Task: estimate the HSE06-D3(BJ)//r2SCAN+rVV10 result for the reaction [C6H5N]H* + Hf(NEtMe)4 → [C6H5N]Hf(NEtMe)3* + HNEtMe (Hf(NEtMe)4 = tetrakis(ethylmethylamido)hafnium) at a full inhibitor layer of aniline (bound by aniline + OH* → C6H6N* + H2O; 4.2 per nm²) on amorphous HfO2 with 6.7×10¹⁴ OH/cm² (1.19 nm² of surface per supercell) (remark: not checked against measurements; a higher saddle may lie on the way; an unconfirmed saddle; one patch of a glass that a learned potential made).
Answer: transition-state energy (relative to the separated reactants) 1.69 eV

Q: What does detailed balance with unit sticking on rev-vdW-DF2 give for adsorbed CH3 on Ni(111) (remark: this method missed its lab check on binding energies)?
A: The log10 of the desorption rate constant in s⁻¹ (200 °C) is -6.0, the log10 of the desorption rate constant in s⁻¹ (300 °C) is -2.0 and the log10 of the desorption rate constant in s⁻¹ (400 °C) is 0.7.

Task: estimate the r2SCAN+rVV10 result for one chromium atom on an unsupported InSe monolayer with one selenium vacancy on the upper side (as adsorbed, incident from above) (remark: this method missed its lab check).
Answer: height above the sheet's mid-plane 2.80 Å

Task: estimate the r2SCAN+rVV10 result for rutile TiO2 with 1 Ti replaced by Zn and 1 oxygen vacancy in a supercell of 8 formula units (most stable of the configurations tested, unstressed, monoclinic Cm, axes as in ideal rutile with a ≤ b) (remark: not checked against measurements; undoped rutile TiO2 comes out much too soft; includes local shifts around the defects).
Answer: mean polar displacement of Ti along a 0.001 Å, mean polar displacement of Ti along b 0.001 Å and mean polar displacement of Ti along c 0.100 Å

Task: estimate the r2SCAN+rVV10 result for the band of the symmetric Si-H stretch of SiH3 bonded to Ge (one mode per cell) at the reacting site after the step Si2H6(g) → SiH3* + SiH3* (at the two atoms of one dimer (bare Si and bare Ge)) on H/Si(001)-(2×1) (fully covered apart from the reacting sites) (computational cell 2.4 nm² in area) (remark: the product may have lower forms).
Answer: harmonic wavenumber 2200 cm-1, anharmonic wavenumber (Morse estimate) 2124 cm-1 and harmonic wavenumber with D in place of H 1565 cm-1

Q: What does r2SCAN+rVV10 give for the reaction Ru(EtCp)2 → C14H17Ru* + H* (by C-H scission; Ru(EtCp)2 = bis(ethylcyclopentadienyl)ruthenium) at a full inhibitor layer of 2,2,6,6-tetramethyl-3,5-heptanedione (enol) (bound by Hthd → C11H19O2* + ½ H2; 1.3 per nm²) on clean Cu(111) surface (1.48 nm² of surface per supercell) (remark: not checked against measurements; the inhibitors move aside, over an unknown barrier)?
A: The transition-state energy (relative to the separated reactants) is 0.72 eV, the activation barrier (from the adsorbed state) is 1.48 eV, the shift of the transition-state energy by the inhibitor (inhibited less uninhibited surface, each at its best site) is 0.76 eV and the reaction energy (from the separated reactants to the adsorbed products) is -0.14 eV.

Q: What does ωB97M-V//ωB97X-D3(BJ) give for the gas-phase dissociative ionization e⁻ + BBr3(thf) → BBr2(thf)⁺ + Br + 2 e⁻ (thf: tetrahydrofuran) (remark: not checked against measurements)?
A: The thermochemical threshold energy at 0 K is 9.04 eV.

Task: estimate the r²SCAN result for C at an interstitial site near the interface between (1-100)-oriented 4H-SiC and its SiO2 overlayer (1.1 Å into the amorphous SiO2 from interface 1, bonded to 1 C + 1 O at charge +2, bonded to 1 O + 2 Si at charge -2, Fermi level at the VBM of 4H-SiC, against graphite) (remark: one site in one model; not checked against measurements).
Answer: formation energy (charge +1) 2.76 eV and formation energy (charge 0) 3.83 eV

Q: What does HSE06 ΔSCF on r2SCAN+rVV10 geometries give for a surface N atom (bonded to H and Si, and to B of the adsorbate; donating an H bond to N; level with the adsorbate-free surface's top heavy atom) beside the adsorbed product of the step N-BCl2* + NH3 → N-BCl(NH2)* + HCl (earlier: BCl3 binds at N-H and loses Cl as HCl) on β-Si3N4(0001) with 6.0 NH2 and 6.0 NH per nm² (coverage 0.67 per nm²) (remark: its lab check passed, but had no case like this; the product may have lower forms)?
A: The core-level N 1s binding energy (from the vacuum level of the adsorbate-free surface, calibrated to one measured line) is 401.52 eV and the core-level N 1s binding-energy shift (relative to the substrate's own line) is 1.08 eV.

Task: estimate the PBEsol + Landauer transport result for intergranular S in bcc Mo (Σ19 (116)[1-10] symmetric tilt boundary) (interstitially segregated, 3.27 solute atoms per square nanometre) (remark: the same calculation in r2SCAN missed its lab check on pure metals' clean boundaries; the solute changed the boundary's structure; may not be converged).
Answer: specific resistance added to the clean boundary's 0.323 fΩ m², specific resistance 1.14 fΩ m², mean electron reflection probability 59.3 % and Landauer conductance per area 0.5189 ×10¹⁵ S/m²

Task: estimate the r²SCAN result for a one-monolayer-thick NbOI2 nanosheet adopting the NbOI2 structure type (relaxed from a polar start) (remark: not checked against measurements).
Answer: lattice constant along the metal-oxygen chain axis 3.916 Å, lattice constant along the halogen-bridged axis 7.550 Å, thickness between its outer atomic planes 4.59 Å, metal dimerization (long minus short metal-metal distance across the halogen bridges) 1.279 Å, in-plane 2D polarization 135 pC/m and effective charge of a metal atom over its polar displacement 9.4 e

Q: What does ωB97M-V//r2SCAN+rVV10 give for the reaction O-[C3H9Si]* + Zr(NMe2)4 → O-Zr(NMe2)3* + [C3H9Si]NMe2 (Zr(NMe2)4 = tetrakis(dimethylamido)zirconium) at a full inhibitor layer of (dimethylamino)trimethylsilane (bound by SiMe3(NMe2) + H* → SiC3H9* + C2H7N; 3.0 per nm²) on hydroxylated monoclinic ZrO2(-111), with 4.5 bridging OH per nm² (1.33 nm² cell) (remark: not checked against measurements)?
A: The reaction energy (from the separated reactants to the adsorbed products) is 1.73 eV and the reaction energy (from the separated reactants to the separated products) is -0.12 eV.

Task: estimate the r²SCAN result for Hf0.5Zr0.5O2:Ti (Pca2₁, Ti on 6.25% of cation sites) ((001) film, +1% biaxial strain, Hf15Zr15Ti2O64 SQS cell, homogeneous polarization switching with polar and spacer layers interchanged) (remark: not checked against measurements).
Answer: switching barrier 21.0 meV per formula unit, energy of the reversed state relative to the start, with the dopants left in place -0.1 meV per formula unit and spontaneous polarization (half the charge switched along c) 44.6 μC/cm²

Q: What does scalar-relativistic r2SCAN give for the Pt + Hg system (two neutral atoms in free space) (mercury projectile, platinum target at rest, energies in the laboratory system, classical scattering by the repulsive branch of the lowest state identified) (remark: not checked against measurements)?
A: The nuclear stopping cross section (at 203 eV) is 603 eV Å², the nuclear stopping cross section (at 608 eV) is 1210 eV Å², the nuclear stopping cross section (at 2028 eV) is 2370 eV Å² and the nuclear stopping cross section (at 6085 eV) is 4150 eV Å².

Q: What does ωB97M-V/SMD//B3LYP-D4 with 12 explicit outer waters and a learned potential's vibrations give for the aqueous conversion of [In(HO2)(OH)(H2O)4]⁺ (octahedral, singlet, ligand bound by 1 O, protonated at O) to [In(HO2)(OH)(H2O)5]⁺ (capped trigonal prismatic, singlet, ligand bound by 1 O, protonated at O) (balanced by liquid water; ligand, in any protonation state: peroxide) (remark: not checked against measurements; unsure by about 10 kJ/mol)?
A: The standard Gibbs energy change at 25 °C is 20.0 kJ/mol.

Q: What does HSE06 on r2SCAN geometries give for an extra Zn atom in OSG (SiCOH) with a methyl group on every Si (charge state +2, E_F at midgap, averaged over the lowest-energy site of each cell) (remark: not checked against measurements; the glass is a bond-switching model)?
A: The solution energy (against a free Zn atom) is 2.21 eV.

Q: What does HSE06 on r2SCAN geometries give for a Zn atom (neighbours O at 1.91, 1.96, 2.11 and 2.13 Å; H at 1.68 Å; nearest metal Ga at 2.89 Å; 1.68 Å from the defect) at interstitial H (charge 0; as H on metal; nearest metals Zn at 1.7 Å, Ga at 2.0 Å, In at 2.9 Å, In at 3.0 Å and Ga at 3.2 Å) in amorphous In-Ga-Zn oxide (In:Ga:Zn = 2:1:2) (remark: a learned potential made the glass; the structure isn't a minimum in HSE06; the isotropic part lacks core polarization; this form is never the stable one in HSE06)?
A: The isotropic ⁶⁷Zn hyperfine coupling is -8.9 MHz, the principal ⁶⁷Zn hyperfine value (smallest in size) is 12.4 MHz, the principal ⁶⁷Zn hyperfine value (middle in size) is -13.5 MHz and the principal ⁶⁷Zn hyperfine value (largest in size) is -25.6 MHz.

Task: estimate the LDA result for perovskite SrTiO3 with 1 Ti replaced by Hf in a supercell of 4 formula units (epitaxial (111) film, misfit strain +2%, P1 symmetry, a ≤ b ≤ c in pseudocubic notation) (remark: the same calculation in r2SCAN+rVV10 missed its lab check; for one orientation of the dopants; the cell is polar, so this may be a frozen ferroelectric's response; r2SCAN+rVV10 missed a lab check of how strain shifts anatase's soft mode; omits the quantum motion that keeps real SrTiO3 non-polar).
Answer: soft-mode frequency along a 52 cm-1, soft-mode frequency along b 93 cm-1, soft-mode frequency along c 156 cm-1, soft-mode share of the ionic permittivity along a 0.20, soft-mode share of the ionic permittivity along b 0.11 and soft-mode share of the ionic permittivity along c 0.19

Task: estimate the B3LYP-D4/C-PCM result for the intermediate in the aqueous cleavage of the Si-O bond of Si(OH)3-OSiH3 (a cluster model of SiO2) by HF (no further explicit waters, etchant at 1 mol/L, associative path; at this point: adduct).
Answer: Si-O distance (bond to the leaving group) 1.641 Å, Si-F distance (new bond) 1.682 Å and angle between the new bond and the bond to the leaving group 97 degrees

Q: What does DD-PBE0 on r2SCAN geometries give for Ru dissolved interstitially in a-SiCN:H with 21% H (charge state +4, E_F at midgap, averaged over the lowest-energy site of each cell) (remark: not checked against measurements; the glass is a bond-switching model; an electronic state is unsure; the guest binds to a flaw of the glass in some cells; the glass settled further in some cells; charge or spin leaves the guest in some cells)?
A: The solution energy (against a free Ru atom) is 2.27 eV.

Task: estimate the PBE0-D3(BJ) on r2SCAN+rVV10 geometries result for the reaction Si-O + H2O → Si-OH + H-O of one molecule with one Si-O bond in amorphous-phase Y2Si2O7 (attack at Si with 4 O nearest neighbors, breaking a typical 1.64 Å bond to O, which has 1 Si and 2 Y neighbors and bond angles of 97° and 124° with that bond) (remark: barely checked against measurements; a learned potential made the glass; other bonds change too; probably about 0.2 eV too low, to judge by coupled cluster on molecules; the search is unsure in glasses with a metal; the highest of 2 saddles; a higher saddle may lie on the way).
Answer: transition-state energy (relative to the free gas and the empty glass) 1.59 eV

Task: estimate the LC-ωPBE-D3(BJ)/SMD//B3LYP-D4 result for the splitting of the Ge–H bond in Ge(GeH3)(OH)2–H (a cluster mimicking Ge) on reaction with HF under aqueous conditions (3 additional explicit water molecules, 1 M etchant, associative mechanism) (remark: this method missed its lab check; the change with temperature is unreliable; ωB97M-V's barriers for Ge and SiGe are far above those from measured etch rates).
Answer: log10 of the Eyring rate per bond in s⁻¹ (80 °C, 1 mol/L of etchant) -7.1

Task: estimate the r2SCAN+rVV10 result for a single Ir adatom on free-standing monolayer h-BN with an H-terminated six-atom ring vacancy (6 rim atoms, one H each) (at the transition state for crossing the sheet) (remark: the top is a crossing of two electronic states).
Answer: deformation energy of the sheet 0.66 eV

Q: What does HSE06 on r2SCAN geometries give for a Ga atom (bonded to 5 O; to 6 O without the defect; 2.13 Å from the defect) at an O vacancy (charge +2; the missing O was bonded to 2 In and 1 Ga; nearest metals Ga at 2.1 Å, In at 2.5 Å, In at 2.5 Å, Ga at 2.6 Å and Ga at 3.3 Å) in InGaZnO4 with an amorphous structure (remark: such values missed their lab check; a learned potential made the glass)?
A: The quadrupole coupling C_Q of ⁷¹Ga is 18.1 MHz.

Q: What does r2SCAN + T-matrix and Boltzmann transport give for H at the As position in zinc-blende AlAs (space group F-43m) (charge state 0, off-center H resembling a vacancy-interstitial pair, defect density 1e20 cm⁻³) (remark: this method missed its lab check)?
A: The lattice thermal conductivity at 300 K (free paths limited by boundaries to 20 nm) is 6.18 W/(m K), the lattice thermal conductivity at 300 K (free paths limited by boundaries to 100 nm) is 11.2 W/(m K) and the lattice thermal conductivity at 300 K (free paths limited by boundaries to 1000 nm) is 17.7 W/(m K).

Task: estimate the HSE06 on r2SCAN geometries result for a Zn atom (bonded to 4 O; 3.48 Å from the defect) (the lower in coupling of 2 such) at an O vacancy (charge 0; the missing O was bonded to 3 Ga; nearest metals Ga at 1.4 Å, Ga at 1.7 Å, Ga at 1.9 Å, Zn at 3.5 Å and Zn at 3.5 Å) in amorphous oxide with a metal composition of In:Ga:Zn = 1:3:2 (remark: such values missed their lab check; a learned potential made the glass).
Answer: quadrupole coupling C_Q of ⁶⁷Zn 7.8 MHz

Q: What does r2SCAN-D4//PBE0-D3(BJ) give for the gas-phase reaction GaMe2(NHtBu) → GaMe2 + NHtBu (remark: not checked against measurements)?
A: The bond dissociation enthalpy at 298 K is 339.0 kJ/mol.

Q: What does r2SCAN+rVV10 give for Ruddlesden-Popper Sr4Ti3O10 ((001) film at -2% biaxial strain, space group Cmce) (remark: not checked against measurements)?
A: The mean bond length of Sr is 2.674 Å, the shortest bond of Sr is 2.494 Å, the effective coordination number of Sr is 10.0, the largest displacement of Sr from its ideal site is 0.04 Å, the mean bond length of Ti is 1.936 Å and the shortest bond of Ti is 1.911 Å.

Task: estimate the PBEsol on HSE06 geometries result for Mn on Si's site in 4H-SiC (space group P63mc) (4H polytype, charge -2, spin 5/2, on the hexagonal site of Si, about C3v symmetry, nucleus: Si with 4 C at 1.82 to 1.90 Å, 3.08 Å from the atom with the most spin, mean of 3 alike).
Answer: net spin on the atom (in its Voronoi cell) 0.025 electrons

Task: estimate the RPBE//ωB97M-V result for the gas-phase reaction SiH3Cl → SiH2 + HCl (remark: the same calculation in ωB97M-V missed its lab check on main-group barriers; the saddle lies below the separated products).
Answer: activation enthalpy at 298 K (one step) 264.9 kJ/mol

Task: estimate the transition-state theory on r2SCAN+rVV10 result for the reaction [CH3O]* + Ru(dmbd)(CO)3 → [CH3O]Ru(dmbd)(CO)2* + CO (Ru(dmbd)(CO)3 = tricarbonyl(2,3-dimethylbutadiene)ruthenium) at a full inhibitor layer of trimethoxy(propyl)silane (bound by Si(nPr)(OMe)3 → SiC5H13O2* + CH3O*; 1.7 per nm²) on clean (100)-oriented TiN surface (supercell area 1.78 nm², p_gas = 10 Pa) (remark: not checked against measurements; with estimated vibrations).
Answer: log10 of the reverse rate constant in s⁻¹ (250 °C) 5.0 and log10 of the reaction probability per collision (250 °C) -24.6

Q: What does r2SCAN+rVV10 give for the tetragonal polymorph of ZrO2 (P42/nmc) with 3.12% of its cation sites taken by In and 3.12% by Ta (0 GPa, Zr30InTaO64 quasirandom supercell, single configuration)?
A: The mean Bader charge of In is 2.03 e, the mean Bader charge of Zr is 2.70 e, the mean Bader charge of Ta is 3.00 e and the mean Bader charge of O is -1.34 e.